Calculated properties

Compound  Space group  Case  Theory  Remark  Result
Ag2Al2STeSe2  C2  under biaxial strain of -0.5% in the (001) plane  GGA-PBEsol  doubtful  average electronic part of the relative permittivity 7.577; static refractive index n(0) averaged over directions 2.753
D022 MoNi3  -  -  HSE06 hybrid DFT  -  lowest q = 0 optical phonon frequency ν_opt (minus sign if imaginary) 192.3 cm⁻¹
LaZn2InGe  Imm2  -  r2SCAN meta-GGA  -  calculated band gap 0.00 eV
BaIr2B2  Fddd  -  HSE12s  -  electronic DOS in a window of about ±0.2 eV centered on the Fermi energy 0.150 states/eV per atom
BaSrAlGa3O8  P3  -  GGA-PBEsol  -  average electronic part of the relative permittivity 3.436; static refractive index n(0) averaged over directions 1.853; birefringence n∥ − n⊥ relative to the optic axis -0.062
BaCu4As2  R-3m  -  AM05  -  formation energy per atom -0.35 eV atom⁻¹
MgSnF6  Fm-3m  -  MS1  doubtful  hole conductivity effective mass (directional harmonic mean) 2.889 mₑ
Ca2PdAgP2  P-6m2  -  GGA-PBEsol  -  electrical resistivity at 300 K 17.1 μΩ-cm
Rb4NbO4  C2/m  -  GGA-PBEsol  -  electronic DOS in a window of about ±0.2 eV centered on the Fermi energy 0.548 states/eV per atom
TaMo2S2Se4  P3m1  -  rev-vdW-DF2  -  electronic DOS in a window of about ±0.2 eV centered on the Fermi energy 0.484 states/eV per atom
Ti2ZnN MAX phase  -  -2.4% strain applied along the [1-100] axis  r2SCAN meta-GGA  -  electronic DOS in a window of about ±0.2 eV centered on the Fermi energy 0.544 states/eV per atom; total energy per atom referenced to zero strain 6.978 meV per atom; uniaxial stress (tension positive) -6.854 GPa
NbCoSi  P4/nmm  -  r2SCAN meta-GGA  -  electronic DOS in a window of about ±0.2 eV centered on the Fermi energy 0.456 states/eV per atom; intraband plasma frequency ωp (isotropic average) 2.702 eV; in-plane Drude plasma frequency 2.848 eV; free-carrier plasma energy in the c direction 2.383 eV; ρ0λ averaged over transport directions 22.16 10⁻¹⁶ Ω m²; in-plane ρλ product 20.40 10⁻¹⁶ Ω m²
LiSrAs  P4/nmm  -  r2SCAN meta-GGA  -  conduction-band effective mass 0.24 mₑ
ScCdInO4  R3m  -  GGA-PBEsol  -  formation energy per atom -2.13 eV atom⁻¹
CaO2  C2/c  -  r2SCAN meta-GGA  -  Ca-site bond length averaged over the 8 nearest neighbours 2.403 Å
InAlSb2  P3m1  -  GGA-PBEsol  -  calculated band gap 0.40 eV